[SCAN] Sn₂Pb₃Ge₅ in I4̄m2, tetragonal: E_form = 0.15 eV atom⁻¹
[DFT (PBEsol)] ordered Hf₀.₂₅Zr₀.₂₅Ti₀.₅O₂ in C222, orthorhombic, -1.6% strain applied along the [001] axis: E(ε) − E(0) = 1.439 meV atom⁻¹, tension-positive uniaxial stress = -2.177 GPa
[DFT (r2SCAN)] Y₃GaP₄ in Pm3̄m, cubic: ρ = 4.321 g/cm3, average distance from each atom to its closest neighbor = 2.807 Å, length of lattice vector a = 5.614 Å, average nearest-neighbor distance at the 6-coordinate Ga site = 2.807 Å
[optB88-vdW] Sn2S3Se in P3m1, at 2 GPa: computed electronic band gap = 0.48 eV
[DFT (PBEsol)] HfSiC₂ in P6₃mc, hexagonal, (0001)-plane biaxial strain: -1.6%: V/N = 12.7 Å3/atom
[DFT (PBE)] Ta₅CrC₃N₃ in Imm2, orthorhombic (remark: doubtful: it includes the strain energy of another functional's geometry): E_form = -0.70 eV atom⁻¹
[LAK] PbSnSSe in P4/mmm, tetragonal, +2% strain applied along the [110] axis: computed electronic band gap = 0.17 eV
[DFT (PBE)] ordered Zr₀.₅Ti₀.₅S₂ in P3m1, trigonal: computed E_g^dir = 0.467 eV
[PET-OMat-S (machine-learned potential)] ScAlAs₂ in P3m1, trigonal: elastic tensor component C44 = 6.51 GPa, Poisson's ratio (Voigt–Reuss–Hill average) = 0.396, longitudinal wave velocity of the polycrystalline aggregate = 4.606 km s⁻¹, transverse wave speed c_T in a polycrystalline solid = 1.912 km s⁻¹, θ_D^el = 216.9 K
[SevenNet-l3i5 (machine-learned potential)] WTaFe₂ in Fm3̄m, cubic: shear modulus (VRH average) = 28.13 GPa, E_Hill = 81.00 GPa, elastic tensor component C11 = 228.3 GPa, elastic tensor component C12 = 222.1 GPa, elastic tensor component C44 = 79.33 GPa, Poisson's ratio (Voigt–Reuss–Hill average) = 0.440
[PET-MAD-S 1.6 (machine-learned potential)] ordered Mg₀.₂Cd₀.₈O in P6₃mc, hexagonal: V/N = 15.4 Å3/atom
[DFT (PBEsol)] MoTe₂, 2D form, uniaxially strained in-plane by +2%, normal to a shortest lattice vector (remark: doubtful): average DOS within approximately ±0.2 eV of the Fermi level = 0.250 states/eV per atom